Calculations on a surface Ru atom (bonded to 9 Ru, and to Cl of the adsorbate; level with the adsorbate-free surface's top heavy atom; one of 3 alike) beside intact adsorbed SiHCl3 on Ru(0001) (clean surface) (adsorbate coverage of 0.99 per nm²) with r²SCAN on r²SCAN+rVV10 geometries (remark: at best metastable, as a reacted form is lower) yield a net Bader charge of the ruthenium atom in the ground state of -0.01 e and a Bader charge on Ru in the core-hole state, including the charge of the hole of -0.27 e.
Calculations on a surface Ru atom (bonded to 6 Al and 4 Ru, and to C of the adsorbate; 0.1 Å above the adsorbate-free surface's top heavy atom) beside intact adsorbed CF3 on clean RuAl(110) surface (adsorbate coverage of 1.00 per nm²) with r²SCAN on r²SCAN+rVV10 geometries (remark: at best metastable, as a reacted form is lower) yield a net Bader charge of the ruthenium atom in the ground state of -1.35 e and a Bader charge on Ru in the core-hole state, including the charge of the hole of -1.32 e.